DFT results

At the r2SCAN+rVV10//rev-vdW-DF2 level, CF2 on C-precovered Ru(0001) (3.9 C/nm²) (lateral cell area: 1.02 nm²) (remark: the same calculation in rev-vdW-DF2 missed its lab check on clean surfaces; the search may have missed a lower arrangement of the layer) shows a reaction energy to form it from the gases HF, CH4 and H2 of 2.06 eV and a shift in adsorption energy vs. the clean surface (positive if weaker) of 0.08 eV. According to r2SCAN+rVV10, antipolar o-HfO2 (Pbca) with 3.12% of cation sites occupied by Gd and 3.12% by Ta (0 GPa, Hf30GdTaO64 quasirandom supercell, single configuration) has a cell volume normalized per cation site of 33.02 Å^3. At the r2SCAN+rVV10 level, the reaction [CH2O]* + HfCl4 → Cl* + [CH2O]HfCl3* at a full inhibitor layer of trimethoxy(propyl)silane (bound by Si(nPr)(OMe)3 → SiC5H13O2* + CH2O* + ½ H2; 2.0 per nm²) on bare Mo(110) (1.54 nm² cell) (remark: not checked against measurements) shows a saddle-point energy relative to the isolated reactants of 0.30 eV, a surface reaction barrier starting from the adsorbed state of 0.79 eV and a ΔEr for forming the adsorbed products from the non-interacting reactants of -0.86 eV. According to r2SCAN + a Boltzmann size-effect model, Pd2Ta (Immm, #71) (single-crystalline, (110) top surface, in-plane current with I ⟂ [1-10], specularity parameter p = 0 at all surfaces) (remark: not checked against measurements; its bulk resistivity comes from a calculation that missed its lab check) has a ρ_film (5 nm, 295 K) of 52.9 μΩ-cm, a ρ_film (10 nm, 295 K) of 41.9 μΩ-cm and a ρ_film (20 nm, 295 K) of 35.9 μΩ-cm. At the r2SCAN+rVV10 level, the 6-cation-layer unsupported (101) slab of anatase TiO2 (space group I41/amd) (without adsorbed species) (remark: not checked against measurements) shows a mean metal–ligand bond distance ⟨d⟩ in metal layer 1 numbered from the surface and averaged over the two faces of 1.918 Å, a mean metal–ligand bond distance ⟨d⟩ in metal layer 2 numbered from the surface and averaged over the two faces of 1.943 Å and a mean metal–ligand bond distance ⟨d⟩ in metal layer 3 numbered from the surface and averaged over the two faces of 1.944 Å. At the PBE0-D3(BJ)//ωB97X-D3(BJ) level, the gas-phase ion-pair formation e⁻ + SnMe2F2 → SnMe2F⁺ + F⁻ + e⁻ (remark: not checked against measurements) shows a thermochemical threshold Eth(0 K) of 8.88 eV. According to optB88-vdW//rev-vdW-DF2, the reaction PF2* → PF* + F* on Co/Si-terminated CoSi(100) (remark: the same calculation in rev-vdW-DF2 missed its lab check) has an Ea from the adsorbed reactant of 0.33 eV. According to transition-state theory on HSE06-D3(BJ)//r2SCAN+rVV10 with a CCSD(T) cluster correction, the reaction SiHCl* → Si* + HCl(g) (elimination from an adsorbed fragment; the group's Cl leaves with one of its own H atoms) bridging the two atoms of one dimer (Si and Si) on otherwise hydrogen-terminated Si(001) 2x1 surface (lateral cell area of 2.36 nm²) (remark: not checked against measurements) has a log10(k/s⁻¹) at 400 °C of -6.3, a log10(k/s⁻¹) at 600 °C of -1.6, a log10(k/s⁻¹) at 800 °C of 1.3 and a log10(k/s⁻¹) at 1000 °C of 3.3. At the optB88-vdW//rev-vdW-DF2 level, SiH2(CH3)2 adsorbed on Ni(111) (remark: the same calculation in rev-vdW-DF2 missed its lab check; some starts fell apart, so it may be short-lived) shows an E_ads (negative if bound) of -0.41 eV and a reaction energy to form it from the gases CH4, SiH4 and H2 of 0.06 eV. According to RPBE on r2SCAN geometries, Ru in solid solution in Hf (P63/mmc, #194) (remark: the same calculation in r2SCAN missed its lab check on differences between solutes) has an equilibrium activation energy for diffusion by the vacancy mechanism, relative to its most stable site of 2.85 eV. According to r2SCAN meta-GGA, a Ga atom (bonded to 4 O; 3.78 Å from the defect) at interstitial H (charge -1; as a hydroxyl; nearest metals Ga at 2.3 Å, Ga at 2.5 Å, In at 2.7 Å, In at 2.9 Å and Ga at 2.9 Å) in a-InGaZnO4 (cooling rate 3 K/ps) (remark: such values missed their lab check; a learned potential made the glass; it may ionize in a larger cell; metals trap two of the electrons, and in HSE06 such forms are almost never as stable as charge +1; includes a lasting rearrangement of the glass) has a ⁷¹Ga QCC (C_Q) of 22.6 MHz and an electric field gradient asymmetry parameter of 0.58. At the r2SCAN-D4/SMD//B3LYP-D4 level, the aqueous oxidation of the Ge-Si bond of Ge(SiH3)(OH)2-SiH3 (a cluster model of SiGe) by HOCl (3 further explicit waters, etchant at 1 mol/L, an alternative to the lowest path found, multistep oxidation) (remark: this method missed its lab check; ωB97M-V's barriers for Ge and SiGe are far above those from measured etch rates) shows a Gibbs free energy of activation ΔG‡ at 25 °C for the greatest climb from the reactants or any previously reached minimum of 63.6 kJ/mol. At the rev-vdW-DF2 on r2SCAN+rVV10 geometries level, one NH3 molecule in amorphous SiO2 with one OH group to six Si (modelled as Si36O75H6) (at one cell's lowest site, centred 2.25 Å from the nearest atom of the undisturbed glass, closest contact N to H 1.60 Å) (remark: not checked against measurements; the glass is a bond-switching model) shows a solution energy (relative to the free gas, negative if bound) of -0.83 eV. According to DFT (PBEsol), interstitial He (He_i) diffusion in 4H-SiC (path: the lowest for long-range travel within one plane, charge 0) (remark: a rival form or path lies close; not checked against measurements) has a migration volume (positive if pressure raises the barrier) of 2.2 Å^3, a strain derivative of the migration barrier for biaxial strain in the (001) plane (tensile positive) of -7 meV/%, a smallest signed change in migration barrier per unit tensile strain over all orientations, uniaxial stress along [100] of -55 meV/% and a largest (most positive) strain coefficient of the migration energy among orientations, under uniaxial tension along [100] of 24 meV/%. At the r2SCAN meta-GGA level, substitutional Al on the Pb site (AlPb) in orthorhombic ZrPbO3 (at the 4h position with 8 O nearest neighbours, average bond length 2.73 Å) shows a no. of unpaired electrons for defect charge +1 of 0.0 and a no. of unpaired electrons for defect charge 0 of 1. According to transition-state theory on ωB97M-V//r2SCAN+rVV10, the etch step NF3(g) → F (on 1 In) + NF2 (on 1 P) (NF3 breaking its N-F bond) on clean InP(110) surface (A = 1.47 nm² per surface cell) (remark: not checked against measurements) has a log10 of the reaction rate per free site (s⁻¹) from the gas at 1 Torr and 25 °C of 0.4, a log10 of the reaction rate per free site (s⁻¹) from the gas at 1 Torr and 250 °C of 1.3, a log10 of the reaction rate per free site (s⁻¹) from the gas at 1 Torr and 600 °C of 1.9, a log10 of the first-order rate constant in s⁻¹ for reaction of the adsorbed reactant at 25 °C of 7.0, a log10 of the first-order rate constant in s⁻¹ for reaction of the adsorbed reactant at 250 °C of 9.3 and a log10 of the first-order rate constant in s⁻¹ for reaction of the adsorbed reactant at 600 °C of 10.6.